Relaxed structures from a DFT study of Sn(NMe2)4 adsorbed on bare bixbyite In2O3(111)

They can include metastable forms and reference structures, such as a clean host or a free molecule. Learned potentials proposed many of the starting structures, and made any amorphous part.

A slab (C8H24In48N4O72Sn), relaxed in r2SCAN+rVV10 with the first 40 atoms held:
157
Lattice="14.3236 0 0 -7.1618 12.4046 0 0 0 32" pbc="T T F"
O -0.072 6.263 5
O 1.769 9.211 5
O -1.705 9.331 5
O 3.417 6.011 5.369
O -3.668 6.436 5.37
O 0.243 12.359 5.369
O 10.505 0.03 5.508
O 8.788 2.981 5.468
O 1.933 3.287 5.507
O 5.347 3.3 5.468
O 7.343 6.12 5.468
O 9.039 9.083 5.508
In -0.003 8.268 5.784
In 6.966 1.944 5.857
In 9.152 5.06 5.857
In 5.36 5.396 5.857
In -1.804 5.543 5.966
In 3.259 8.071 5.965
In -1.462 11.191 5.966
In 10.611 2.016 6.104
In 3.6 2.203 6.105
In 1.517 5.307 6.093
In 7.268 8.181 6.105
In -3.327 8.433 6.094
In 1.802 11.065 6.093
In 0.326 2.225 6.333
In -5.4 11.005 6.333
In 5.066 11.575 6.333
O 1.904 0.682 6.372
O 12.775 1.308 6.37
O 6.798 10.41 6.373
O 5.116 0.781 6.595
O 11.085 4.04 6.595
O 5.277 7.579 6.595
O -0.346 4.232 6.854
O 3.665 9.989 6.854
O -3.326 10.585 6.854
O 1.596 7.308 7.069
O -1.633 7.364 7.07
O 0.03 10.133 7.069
O 7.224 2.207 7.947
O 8.794 5.139 7.948
O 5.421 5.059 7.967
O 10.519 1.804 8.232
O 3.465 2.388 8.233
O 7.479 8.201 8.225
O -3.907 8.289 8.348
O 1.923 4.87 8.366
O 1.974 11.617 8.374
O 0.32 2.011 8.475
O -5.602 11.142 8.462
O 5.277 11.68 8.466
In 5.341 1.285 8.739
In 10.525 3.974 8.743
In 2.043 0.825 8.825
In 12.596 1.36 8.814
In 5.572 7.114 8.771
In 6.849 10.216 8.803
In 7.152 4.131 8.967
In -0.002 4.177 9.017
In -3.594 10.326 8.96
In 3.567 10.319 8.983
In 1.776 6.917 9.084
In 8.968 6.978 9.141
In -2.015 7.424 9.134
In 0.312 10.425 9.137
In 8.711 1.133 9.178
In 3.78 4.277 9.214
O -1.593 9.52 9.444
O 5.184 9.031 9.547
O -1.923 3.398 9.557
O 10.856 5.88 9.649
O -0.218 6.345 9.648
O 1.893 8.945 9.587
O -3.26 12.371 9.579
O 6.818 0.075 9.673
O 3.763 6.434 9.799
O 5.518 3.094 9.97
O 8.867 3.215 9.984
O 7.093 6.071 9.959
O 1.616 0.889 10.877
O 12.729 0.956 10.869
O 7.142 10.525 10.861
O -3.859 10.083 11.079
O 3.51 10.705 11.088
O 0.331 4.076 11.155
O 9.037 0.678 11.325
O 3.238 4.186 11.34
O 9.179 7.476 11.295
O 0.309 10.304 11.42
O -1.966 7.579 11.572
In -1.789 9.659 11.569
In 7.031 0.065 11.795
In -1.541 2.935 11.829
In 10.664 6.046 11.771
In -0.375 6.053 11.844
In 2.112 9.193 11.759
In 5.396 9.602 11.802
In -3.845 12.223 11.85
In 11.064 0.188 11.97
In 1.793 2.713 11.958
In 3.744 6.182 11.988
In 8.624 9.465 11.979
In 8.958 2.845 12.081
In 5.179 3.147 12.061
In 7.362 6.309 12.055
O 1.489 7.075 12.233
In 7.163 12.395 12.164
O -2.087 4.891 12.343
O 3.931 8.222 12.324
O 5.62 5.19 12.441
O 6.978 2.098 12.491
O 8.953 4.944 12.471
O -1.898 11.561 12.457
O 3.656 1.804 12.588
O 10.891 2.209 12.616
O 6.946 8.297 12.616
O 5.404 11.447 12.944
O 0.064 1.999 12.954
O -5.464 11.326 12.953
H -0.258 9.967 14
H 0.913 11.284 14.017
H 2.266 4.179 14.106
N 1.795 9.38 14.052
N -0.306 6.254 14.174
H 0.269 4.203 14.343
N 3.307 6.011 14.266
H -1.423 8.06 14.29
H -2.368 6.563 14.401
Sn 1.574 7.244 14.415
H 4.859 7.439 14.4
C 0.696 10.282 14.417
H 3.989 4.031 14.478
H 3.87 9.278 14.459
H 3.193 10.898 14.538
C 3.086 4.618 14.676
C -1.429 7.045 14.695
H -1.383 4.559 14.785
C -0.36 4.939 14.844
C 2.999 9.845 14.773
H 5.307 5.804 14.865
C 4.516 6.553 14.933
H 0.597 10.399 15.498
H 2.842 4.498 15.736
H -1.409 7.097 15.789
H -0.065 5.019 15.898
H 2.871 9.757 15.858
H 4.35 6.801 15.982
H -0.157 8.743 16.443
N 1.404 7.322 16.494
H 2.852 5.9 17.072
C 0.593 8.342 17.123
C 2.299 6.746 17.471
H 1.183 9.191 17.509
H 3.033 7.468 17.868
H 0.052 7.918 17.983
H 1.721 6.375 18.331

A slab (C8H24In48N4O72Sn), relaxed in r2SCAN+rVV10 with the first 40 atoms held:
157
Lattice="14.3236 0 0 -7.1618 12.4046 0 0 0 32" pbc="T T F"
O -0.072 6.263 5
O 1.769 9.211 5
O -1.705 9.331 5
O 3.417 6.011 5.369
O -3.668 6.436 5.37
O 0.243 12.359 5.369
O 10.505 0.03 5.508
O 8.788 2.981 5.468
O 1.933 3.287 5.507
O 5.347 3.3 5.468
O 7.343 6.12 5.468
O 9.039 9.083 5.508
In -0.003 8.268 5.784
In 6.966 1.944 5.857
In 9.152 5.06 5.857
In 5.36 5.396 5.857
In -1.804 5.543 5.966
In 3.259 8.071 5.965
In -1.462 11.191 5.966
In 10.611 2.016 6.104
In 3.6 2.203 6.105
In 1.517 5.307 6.093
In 7.268 8.181 6.105
In -3.327 8.433 6.094
In 1.802 11.065 6.093
In 0.326 2.225 6.333
In -5.4 11.005 6.333
In 5.066 11.575 6.333
O 1.904 0.682 6.372
O 12.775 1.308 6.37
O 6.798 10.41 6.373
O 5.116 0.781 6.595
O 11.085 4.04 6.595
O 5.277 7.579 6.595
O -0.346 4.232 6.854
O 3.665 9.989 6.854
O -3.326 10.585 6.854
O 1.596 7.308 7.069
O -1.633 7.364 7.07
O 0.03 10.133 7.069
O 7.232 2.217 7.936
O 5.43 5.065 7.968
O 8.818 5.149 7.951
O 10.528 1.811 8.231
O 3.46 2.389 8.229
O 7.474 8.211 8.236
O -3.923 8.29 8.35
O 1.939 4.883 8.37
O 1.983 11.626 8.374
O 0.311 1.994 8.472
O -5.609 11.141 8.467
O 5.269 11.668 8.476
In 5.337 1.294 8.732
In 2.044 0.824 8.832
In 12.587 1.355 8.829
In 10.535 3.986 8.752
In 5.585 7.116 8.777
In 6.84 10.213 8.83
In 0.006 4.148 8.981
In 7.162 4.133 8.958
In -3.6 10.335 8.962
In 3.563 10.311 8.991
In 1.772 6.92 9.124
In -2.042 7.439 9.113
In 0.296 10.447 9.121
In 8.717 1.143 9.164
In 3.79 4.279 9.204
In 8.977 6.979 9.167
O -1.609 9.523 9.438
O -0.276 6.306 9.511
O 1.886 8.972 9.545
O -1.928 3.4 9.584
O 5.169 9.013 9.612
O -3.259 12.376 9.578
O 6.821 0.101 9.656
O 10.865 5.884 9.706
O 3.796 6.455 9.824
O 7.129 6.072 9.944
O 5.531 3.092 9.958
O 8.871 3.219 9.978
O 1.621 0.885 10.885
O 12.725 0.948 10.879
O 7.111 10.533 10.883
O 0.344 4.045 11.102
O -3.866 10.09 11.081
O 3.501 10.626 11.134
O 9.055 0.676 11.311
O 3.242 4.144 11.301
O 9.21 7.479 11.344
O 0.276 10.349 11.363
In -0.316 6.06 11.644
O -1.909 7.597 11.592
In -1.795 9.683 11.573
In 2.01 9.158 11.722
In 7.028 0.091 11.776
In 10.741 6.065 11.835
O 1.526 7.01 11.781
In -1.519 2.961 11.855
In 5.345 9.587 11.86
In -3.854 12.231 11.863
In 11.058 0.181 11.964
In 1.797 2.712 11.975
In 5.177 3.152 12.048
In 3.688 6.143 11.979
In 7.395 6.286 12.036
In 8.608 9.467 11.968
In 8.973 2.853 12.07
In 7.154 12.394 12.166
O 5.629 5.207 12.349
O -1.902 11.593 12.445
O 6.993 2.117 12.474
O 9.015 4.949 12.472
O -1.923 4.982 12.456
O 6.9 8.275 12.543
O 3.661 1.811 12.613
O 10.909 2.236 12.586
O 3.818 8.21 12.709
O 0.064 1.997 12.951
O -5.478 11.317 12.959
O 5.385 11.448 12.964
H 1.335 5.077 13.805
H 1.966 11.665 13.77
H -0.326 8.887 13.888
N 1.672 9.576 13.911
H -0.15 10.642 14.026
H 3.448 10.737 14.143
H 2.562 3.843 14.227
N 3.288 5.814 14.17
C 0.274 9.682 14.337
C 2.372 10.801 14.327
C 2.205 4.865 14.43
H -0.149 6.968 14.587
H 5.866 8.212 14.629
Sn 2.821 7.887 14.672
H 4.738 4.399 14.792
H 5.292 6.075 14.813
C 4.439 5.43 15.011
H 5.767 9.883 15.17
H 0.18 9.597 15.424
H 2.217 11.014 15.389
H 1.88 4.877 15.473
C 5.598 8.84 15.479
C 0.036 6.867 15.661
H -0.093 5.799 15.897
N 4.234 8.605 15.915
N 1.344 7.356 16.035
H 4.181 5.492 16.074
H -0.772 7.408 16.179
H 6.298 8.619 16.298
H 4.072 10.54 16.776
C 3.858 9.485 17.004
H 2.795 9.396 17.237
C 1.729 6.87 17.344
H 1.635 5.773 17.433
H 2.762 7.132 17.573
H 4.421 9.231 17.914
H 1.092 7.304 18.13

A slab (C8H24In48N4O72Sn), relaxed in r2SCAN+rVV10 with the first 40 atoms held:
157
Lattice="14.3236 0 0 -7.1618 12.4046 0 0 0 32" pbc="T T F"
O -0.072 6.263 5
O 1.769 9.211 5
O -1.705 9.331 5
O 3.417 6.011 5.369
O -3.668 6.436 5.37
O 0.243 12.359 5.369
O 10.505 0.03 5.508
O 8.788 2.981 5.468
O 1.933 3.287 5.507
O 5.347 3.3 5.468
O 7.343 6.12 5.468
O 9.039 9.083 5.508
In -0.003 8.268 5.784
In 6.966 1.944 5.857
In 9.152 5.06 5.857
In 5.36 5.396 5.857
In -1.804 5.543 5.966
In 3.259 8.071 5.965
In -1.462 11.191 5.966
In 10.611 2.016 6.104
In 3.6 2.203 6.105
In 1.517 5.307 6.093
In 7.268 8.181 6.105
In -3.327 8.433 6.094
In 1.802 11.065 6.093
In 0.326 2.225 6.333
In -5.4 11.005 6.333
In 5.066 11.575 6.333
O 1.904 0.682 6.372
O 12.775 1.308 6.37
O 6.798 10.41 6.373
O 5.116 0.781 6.595
O 11.085 4.04 6.595
O 5.277 7.579 6.595
O -0.346 4.232 6.854
O 3.665 9.989 6.854
O -3.326 10.585 6.854
O 1.596 7.308 7.069
O -1.633 7.364 7.07
O 0.03 10.133 7.069
O 8.791 5.152 7.942
O 7.217 2.183 7.961
O 5.452 5.059 7.953
O 10.519 1.808 8.231
O 3.475 2.373 8.239
O 7.486 8.208 8.232
O 1.938 4.859 8.355
O -3.913 8.305 8.373
O 1.96 11.641 8.371
O 0.314 1.981 8.469
O -5.588 11.134 8.474
O 5.277 11.684 8.47
In 10.527 3.977 8.739
In 2.054 0.817 8.833
In 5.361 1.276 8.778
In 12.584 1.363 8.831
In 5.6 7.131 8.751
In 6.849 10.223 8.821
In 0 4.126 8.962
In 7.16 4.136 8.956
In -3.563 10.338 8.992
In 3.568 10.34 8.97
In 1.74 6.907 9.106
In -2.044 7.444 9.123
In 0.28 10.466 9.141
In 8.714 1.144 9.194
In 3.792 4.283 9.174
In 8.97 6.976 9.168
O -0.292 6.26 9.446
O 1.873 8.993 9.468
O -1.582 9.546 9.52
O -1.934 3.399 9.583
O 5.178 9.036 9.58
O -3.243 12.377 9.606
O 10.829 5.861 9.672
O 3.798 6.465 9.706
O 6.84 0.081 9.802
O 5.513 3.132 9.959
O 8.869 3.237 9.974
O 7.097 6.071 9.979
O 1.622 0.886 10.884
O 12.741 0.97 10.886
O 7.123 10.549 10.873
O 0.342 4.023 11.082
O -3.808 10.123 11.14
O 3.488 10.686 11.094
O 9.116 0.736 11.31
O 3.238 4.248 11.338
O 9.204 7.496 11.319
O -1.939 7.494 11.413
In -0.33 6.024 11.579
O 1.536 6.959 11.591
In 2.085 9.094 11.591
O 0.327 10.221 11.555
In -1.777 9.595 11.705
In 10.728 6.042 11.79
In 3.707 6.265 11.833
In 5.351 9.61 11.846
In 1.807 2.731 11.947
In -1.51 2.962 11.87
In 8.62 9.481 11.945
In -3.84 12.251 11.893
In 7.188 0.076 11.955
In 11.079 0.209 11.971
In 5.191 3.24 12.043
In 8.988 2.897 12.068
In 7.362 6.337 12.071
In 0.001 0.001 12.162
O 3.805 8.247 12.449
O 3.68 1.858 12.495
O 6.997 2.213 12.453
O -1.925 4.976 12.465
O 8.988 4.99 12.482
O 5.535 5.313 12.479
O 10.919 2.269 12.621
O 6.919 8.324 12.577
O -1.858 11.649 12.585
O 0.094 2.008 12.96
O -5.475 11.327 12.966
O 5.389 11.463 12.954
H -3.732 8.095 13.822
H 2.472 11.273 13.851
H -1.554 7.18 14.012
N -1.957 9.244 13.968
H -3.992 9.85 14.044
H 1.223 10.013 13.953
H -0.117 8.211 14.169
N 0.492 11.993 14.153
C -3.363 9 14.331
C 1.538 10.98 14.353
C -1.168 8.107 14.454
H 9.036 1.084 14.725
H 5.219 1.776 14.652
Sn -1.483 11.226 14.709
H 7.34 1.583 14.787
C 8.019 0.756 14.979
N 4.09 0.053 15.088
H 3.543 2.069 15.095
C 4.419 1.45 15.32
H -3.474 8.833 15.409
H 1.78 10.85 15.41
H 2.054 0.18 15.507
H -1.232 8.008 15.541
H -4.422 10.999 15.812
C -4.22 12.065 15.889
H 8.009 0.5 16.046
H 0.467 9.146 16.242
H 4.724 1.66 16.36
N -1.011 10.609 16.642
H -4.113 12.316 16.956
C 0.084 9.756 17.057
H -2.162 12.18 17.436
H 0.932 10.333 17.465
C -1.389 11.479 17.739
H -0.241 9.072 17.857
H -0.535 12.062 18.125
H -1.782 10.893 18.582

A slab (C8H24In48N4O72Sn), relaxed in r2SCAN+rVV10 with the first 40 atoms held:
157
Lattice="14.3236 0 0 -7.1618 12.4046 0 0 0 32" pbc="T T F"
O -0.072 6.263 5
O 1.769 9.211 5
O -1.705 9.331 5
O 3.417 6.011 5.369
O -3.668 6.436 5.37
O 0.243 12.359 5.369
O 10.505 0.03 5.508
O 8.788 2.981 5.468
O 1.933 3.287 5.507
O 5.347 3.3 5.468
O 7.343 6.12 5.468
O 9.039 9.083 5.508
In -0.003 8.268 5.784
In 6.966 1.944 5.857
In 9.152 5.06 5.857
In 5.36 5.396 5.857
In -1.804 5.543 5.966
In 3.259 8.071 5.965
In -1.462 11.191 5.966
In 10.611 2.016 6.104
In 3.6 2.203 6.105
In 1.517 5.307 6.093
In 7.268 8.181 6.105
In -3.327 8.433 6.094
In 1.802 11.065 6.093
In 0.326 2.225 6.333
In -5.4 11.005 6.333
In 5.066 11.575 6.333
O 1.904 0.682 6.372
O 12.775 1.308 6.37
O 6.798 10.41 6.373
O 5.116 0.781 6.595
O 11.085 4.04 6.595
O 5.277 7.579 6.595
O -0.346 4.232 6.854
O 3.665 9.989 6.854
O -3.326 10.585 6.854
O 1.596 7.308 7.069
O -1.633 7.364 7.07
O 0.03 10.133 7.069
O 7.234 2.172 7.978
O 5.459 5.05 7.952
O 8.804 5.133 7.962
O 3.473 2.38 8.228
O 7.487 8.192 8.227
O 10.503 1.812 8.25
O -3.915 8.284 8.349
O 1.926 4.87 8.364
O 1.972 11.663 8.402
O 0.297 1.981 8.468
O -5.596 11.142 8.454
O 5.278 11.674 8.464
In 5.599 7.117 8.745
In 2.05 0.827 8.798
In 5.374 1.27 8.772
In 10.517 3.967 8.768
In 6.85 10.21 8.791
In 12.565 1.346 8.854
In -0.002 4.128 8.968
In 7.166 4.114 8.982
In -3.59 10.326 8.957
In 3.571 10.358 8.988
In 1.733 6.917 9.114
In -2.048 7.438 9.109
In 0.299 10.485 9.129
In 3.787 4.281 9.165
In 8.972 6.968 9.174
In 8.722 1.144 9.303
O -0.31 6.277 9.482
O 1.867 9.005 9.486
O -1.563 9.529 9.461
O -1.93 3.396 9.583
O 5.17 9.027 9.566
O -3.253 12.371 9.559
O 10.856 5.873 9.697
O 3.795 6.456 9.704
O 6.841 0.068 9.816
O 5.493 3.123 9.958
O 7.093 6.062 9.976
O 8.866 3.224 10.054
O 1.633 0.916 10.85
O 7.162 10.513 10.822
O 12.697 0.928 10.901
O 0.345 4.032 11.092
O -3.852 10.066 11.051
O 3.498 10.692 11.125
O 3.229 4.226 11.339
O 9.202 7.494 11.309
O 9.044 0.709 11.482
In -0.328 6.04 11.613
O 1.548 6.955 11.59
O -1.915 7.578 11.564
In 2.096 9.099 11.613
In -1.778 9.658 11.582
O 0.347 10.226 11.642
In -1.511 2.956 11.822
In 10.729 6.076 11.817
In 3.706 6.253 11.831
In 5.378 9.583 11.789
In -3.848 12.236 11.802
In 7.068 0.058 12.02
In 1.797 2.722 11.983
In 5.136 3.22 12.041
In 8.627 9.475 11.953
In 11.056 0.176 12.145
In 7.352 6.335 12.062
In -7.14 12.393 12.088
In 8.956 2.898 12.204
O 6.916 2.193 12.449
O 3.825 8.234 12.445
O -1.951 11.552 12.408
O -1.93 4.989 12.459
O 8.986 5.035 12.499
O 5.525 5.299 12.488
O 3.65 1.829 12.595
O 10.959 2.3 12.584
O 6.925 8.312 12.587
O 0.07 1.989 12.947
O -5.446 11.336 12.922
O 5.518 11.382 12.911
H 2.559 10.377 14.064
H 5.867 1.584 14.507
H 4.264 10.416 14.505
H -1.048 10.499 14.481
N -0.014 12.304 14.452
N 3.35 12.289 14.509
H 5.056 0.036 14.611
H 10.95 3.2 14.645
H 6.776 3.268 14.649
H 0.705 10.299 14.575
N 8.859 2.918 14.675
H 7.788 4.703 14.741
C 3.284 10.831 14.741
H 9.992 4.66 14.795
C 5.929 0.595 14.946
C -0.13 10.906 14.912
H 11.855 1.457 14.978
H 5.392 12.245 14.981
C 10.077 3.625 15.133
C 7.671 3.68 15.105
Sn 8.825 0.906 15.204
C 11.676 0.422 15.264
H 3.021 10.562 15.77
H 5.927 0.659 16.041
H -0.215 10.841 16.003
H 10.191 3.621 16.222
H 7.549 3.713 16.193
H 11.525 0.356 16.35
N 8.68 0.759 17.235
H 1.53 11.053 17.282
H 8.732 2.828 17.631
C 1.823 11.906 17.894
C 9.017 1.883 18.09
H 2.89 11.793 18.144
H 10.088 1.933 18.34
H 1.261 11.84 18.836
H 8.465 1.799 19.035

A slab (C8H24In48N4O72Sn), relaxed in r2SCAN+rVV10 with the first 40 atoms held:
157
Lattice="14.3236 0 0 -7.1618 12.4046 0 0 0 32" pbc="T T F"
O -0.072 6.263 5
O 1.769 9.211 5
O -1.705 9.331 5
O 3.417 6.011 5.369
O -3.668 6.436 5.37
O 0.243 12.359 5.369
O 10.505 0.03 5.508
O 8.788 2.981 5.468
O 1.933 3.287 5.507
O 5.347 3.3 5.468
O 7.343 6.12 5.468
O 9.039 9.083 5.508
In -0.003 8.268 5.784
In 6.966 1.944 5.857
In 9.152 5.06 5.857
In 5.36 5.396 5.857
In -1.804 5.543 5.966
In 3.259 8.071 5.965
In -1.462 11.191 5.966
In 10.611 2.016 6.104
In 3.6 2.203 6.105
In 1.517 5.307 6.093
In 7.268 8.181 6.105
In -3.327 8.433 6.094
In 1.802 11.065 6.093
In 0.326 2.225 6.333
In -5.4 11.005 6.333
In 5.066 11.575 6.333
O 1.904 0.682 6.372
O 12.775 1.308 6.37
O 6.798 10.41 6.373
O 5.116 0.781 6.595
O 11.085 4.04 6.595
O 5.277 7.579 6.595
O -0.346 4.232 6.854
O 3.665 9.989 6.854
O -3.326 10.585 6.854
O 1.596 7.308 7.069
O -1.633 7.364 7.07
O 0.03 10.133 7.069
O 7.23 2.201 7.964
O 5.444 5.04 7.967
O 8.804 5.153 7.964
O 10.512 1.819 8.24
O 3.475 2.38 8.244
O 7.486 8.193 8.243
O 1.927 4.868 8.387
O -3.912 8.303 8.408
O 1.975 11.644 8.399
O 0.296 1.969 8.504
O -5.586 11.137 8.485
O 5.287 11.67 8.481
In 5.374 1.302 8.731
In 10.531 3.99 8.749
In 5.59 7.106 8.739
In 2.059 0.825 8.763
In 12.551 1.351 8.819
In 6.852 10.204 8.754
In -0.004 4.14 8.974
In 7.156 4.134 8.974
In -3.58 10.329 8.976
In 3.571 10.357 8.985
In 1.745 6.92 9.112
In -2.042 7.433 9.119
In 0.29 10.458 9.118
In 8.714 1.155 9.193
In 3.79 4.279 9.197
In 8.972 6.953 9.176
O -0.3 6.289 9.524
O 1.884 9.011 9.524
O -1.596 9.54 9.546
O -1.932 3.378 9.607
O 5.185 9.03 9.574
O -3.226 12.375 9.559
O 6.817 0.062 9.736
O 10.867 5.87 9.73
O 3.798 6.462 9.743
O 5.515 3.104 10.008
O 8.865 3.24 10.002
O 7.084 6.067 10.001
O 1.696 0.846 10.88
O 12.586 0.894 10.91
O 7.148 10.536 10.852
O 0.332 4.015 11.112
O -3.911 10.217 11.204
O 3.578 10.686 11.179
O 9.02 0.727 11.339
O 9.203 7.462 11.324
O 3.239 4.2 11.361
O -1.931 7.586 11.642
O 0.368 10.277 11.634
In -0.32 6.051 11.658
O 1.555 6.961 11.655
In 2.089 9.096 11.653
In 5.363 9.493 11.732
In -1.749 9.655 11.679
In -3.666 12.341 11.72
In -1.563 2.978 11.818
In -0.028 0.047 11.863
In 7.068 0.092 11.862
In 10.735 6.052 11.863
In 3.682 6.235 11.871
In 8.607 9.397 11.893
In 1.792 2.733 11.975
In 10.919 0.202 12.125
In 8.937 2.905 12.095
In 5.177 3.219 12.106
In 7.344 6.28 12.092
O 6.969 2.149 12.537
O -1.915 4.975 12.491
O 8.979 4.988 12.54
O 5.512 5.293 12.537
O 3.832 8.233 12.486
O -1.865 11.587 12.508
O 3.644 1.835 12.635
O 10.895 2.316 12.614
O 6.925 8.307 12.602
O 0.037 1.919 12.897
O 5.626 11.364 13.015
O -5.707 11.291 13.16
H 1.685 10.849 14.015
H 3.259 10.011 14.054
N 3.357 12.114 14.355
C 2.673 10.821 14.5
N -6.103 11.366 14.553
H 8.715 0.764 14.686
H 1.41 1.015 14.683
H 12.16 2.391 14.739
H 5.961 8.774 14.682
H 8.128 9.283 14.7
H 2.871 -0.001 14.887
H 10.189 1.713 14.92
Sn 5.459 11.779 14.944
C 1.801 0.092 15.112
C 9.745 0.732 15.068
H -4.587 9.991 15.081
C -5.674 10.116 15.175
H -0.577 2.781 15.398
C 12.771 2.341 15.642
H 4.47 8.403 15.551
H 2.505 10.568 15.554
C 5.48 8.828 15.661
H 9.692 0.517 16.143
N 12.888 0.979 16.131
H 1.654 0.096 16.191
H 8.365 10.136 16.228
N 5.453 10.184 16.179
H 6.039 8.173 16.345
H 12.289 2.961 16.41
H 0.32 1.435 17.236
C 13.694 0.888 17.329
H 3.714 9.834 17.355
C 4.718 10.282 17.425
H 6.76 12.254 17.578
H 4.599 11.322 17.736
H 13.152 1.325 18.18
H 5.25 9.751 18.227
